When decomposition of adsorbed Si(CH3)2(OH) to adsorbed Si(CH3)(OH) and adsorbed CH3 on the Ru(0001) surface is calculated with harmonic transition-state theory on optB88-vdW//rev-vdW-DF2 (remark: the same calculation in rev-vdW-DF2 missed its lab check on barriers), the log10 k_f(200 °C) in s⁻¹ is 9.6, the log10 k_f(300 °C) in s⁻¹ is 10.1, the log10 k_f(400 °C) in s⁻¹ is 10.5 and the log10 of the reverse reaction rate per site in s⁻¹ at unit coverages and 300 °C is 7.0.

We ran harmonic transition-state theory on r²SCAN+rVV10//rev-vdW-DF2 on the elementary step N2* → 2N* on Mo(110) in the presence of 12.5 NH* per nm² (A = 1.12 nm²) (remark: the same calculation in rev-vdW-DF2 missed its lab check on clean surfaces' barriers; the layer rearranges into a higher form than its reference, and a lower one may exist) and found that its log10 k_f(200 °C) in s⁻¹ is 1.0, its log10 k_f(300 °C) in s⁻¹ is 2.9, its log10 k_f(400 °C) in s⁻¹ is 4.3, its log10 of the reverse reaction rate per site in s⁻¹ at unit coverages and 300 °C is -13.4 and its log₁₀ of the reaction probability per gas-surface collision at 300 °C, without blocking by the layer is -7.6.

When splitting of chemisorbed Al(C2H5)Cl into adsorbed Al(C2H5) and a chlorine adatom on Al-terminated Al3Ta(110) is calculated with harmonic transition-state theory on optB88-vdW//rev-vdW-DF2 (remark: the same calculation in rev-vdW-DF2 missed its lab check on barriers; no saddle was found on the path), the log10 k_f(200 °C) in s⁻¹ is 8.3, the log10 k_f(300 °C) in s⁻¹ is 9.2 and the log10 k_f(400 °C) in s⁻¹ is 9.9.

We ran harmonic transition-state theory on rev-vdW-DF2 on the decomposition of the HF adsorbate to F and H adatoms on mixed Al/Ir-terminated IrAl(110) (remark: this method missed its lab check on barriers) and found that its log10 k_f(200 °C) in s⁻¹ is 12.6, its log10 k_f(300 °C) in s⁻¹ is 12.6, its log10 k_f(400 °C) in s⁻¹ is 12.5, its log10 of the reverse reaction rate per site in s⁻¹ at unit coverages and 300 °C is 3.4 and its log10 of the reactive sticking coefficient at 300 °C is -0.2.

When the reaction Pt(CH2)(CH3)(CO)2* → Pt(CH3)(CO)2* + CH2* on Si-terminated PtSi(011) (axes b < a < c) is calculated with harmonic transition-state theory on rev-vdW-DF2 (remark: this method missed its lab check on barriers), the log10 k_f(200 °C) in s⁻¹ is 6.4, the log10 k_f(300 °C) in s⁻¹ is 7.6, the log10 k_f(400 °C) in s⁻¹ is 8.5 and the log10 of the reverse reaction rate per site in s⁻¹ at unit coverages and 300 °C is 10.0.

When the reaction CH2NH* → CH2N* + H* on Si-terminated CoSi2(111) is calculated with harmonic transition-state theory on optB88-vdW//rev-vdW-DF2 (remark: the same calculation in rev-vdW-DF2 missed its lab check on barriers), the log10 k_f(200 °C) in s⁻¹ is -0.2, the log10 k_f(300 °C) in s⁻¹ is 2.2, the log10 k_f(400 °C) in s⁻¹ is 3.8, the log10 of the reverse reaction rate per site in s⁻¹ at unit coverages and 300 °C is 1.6 and the log10 of the reactive sticking coefficient at 300 °C is -2.6.

When the reaction cyclo[CH(O)CHCHCHCH]* → cyclo[CCH(O)CHCHCH]* + H* on Rh(211) is calculated with harmonic transition-state theory on optB88-vdW//rev-vdW-DF2 (remark: the same calculation in rev-vdW-DF2 missed its lab check on barriers), the log10 k_f(200 °C) in s⁻¹ is 6.1, the log10 k_f(300 °C) in s⁻¹ is 7.3, the log10 k_f(400 °C) in s⁻¹ is 8.2 and the log10 of the reverse reaction rate per site in s⁻¹ at unit coverages and 300 °C is 7.5.

We ran harmonic transition-state theory on r²SCAN+rVV10//rev-vdW-DF2 on the reaction SiOH* → OH* + Si* on Si-terminated hexagonal MoSi2(10-11) (remark: the same calculation in rev-vdW-DF2 missed its lab check on barriers) and found that its log10 k_f(200 °C) in s⁻¹ is 1.7, its log10 k_f(300 °C) in s⁻¹ is 3.6, its log10 k_f(400 °C) in s⁻¹ is 4.8 and its log10 of the reverse reaction rate per site in s⁻¹ at unit coverages and 300 °C is 2.4.

When the reaction SiHBr2* → SiBr2* + H* on Si/Ti-terminated C54-TiSi2(131) (axes a < b < c) is calculated with harmonic transition-state theory on optB88-vdW//rev-vdW-DF2 (remark: the same calculation in rev-vdW-DF2 missed its lab check on barriers; a reactant or product has no intact minimum), the log10 k_f(200 °C) in s⁻¹ is 4.9, the log10 k_f(300 °C) in s⁻¹ is 6.3 and the log10 k_f(400 °C) in s⁻¹ is 7.3.

We ran harmonic transition-state theory on r²SCAN+rVV10//rev-vdW-DF2 on the reaction Al(hfac)(CH3)* → Al(CH3)* + hfac* on Cu(111) (hfac: hexafluoroacetylacetonate) (remark: the same calculation in rev-vdW-DF2 missed its lab check on barriers) and found that its log10 k_f(200 °C) in s⁻¹ is -3.1, its log10 k_f(300 °C) in s⁻¹ is -0.2, its log10 k_f(400 °C) in s⁻¹ is 1.9 and its log10 of the reverse reaction rate per site in s⁻¹ at unit coverages and 300 °C is 11.5.

When CH3C(CH2)NC* dissociation to CH3C(CH)NC* + H* at the (111) surface of nickel is calculated with harmonic transition-state theory on r²SCAN+rVV10//rev-vdW-DF2 (remark: the same calculation in rev-vdW-DF2 missed its lab check on barriers), the log10 k_f(200 °C) in s⁻¹ is 7.4, the log10 k_f(300 °C) in s⁻¹ is 8.5, the log10 k_f(400 °C) in s⁻¹ is 9.4 and the log10 of the reverse reaction rate per site in s⁻¹ at unit coverages and 300 °C is 5.8.

We ran harmonic transition-state theory on optB88-vdW//rev-vdW-DF2 on the surface reaction CCHCHCHC_ads → CCHCHCC_ads + H_ads on NiAl(110), Al/Ni termination (remark: the same calculation in rev-vdW-DF2 missed its lab check on barriers; a much lower path may exist) and found that its log10 k_f(200 °C) in s⁻¹ is -8.3, its log10 k_f(300 °C) in s⁻¹ is -4.6, its log10 k_f(400 °C) in s⁻¹ is -2.0 and its log10 of the reverse reaction rate per site in s⁻¹ at unit coverages and 300 °C is 0.4.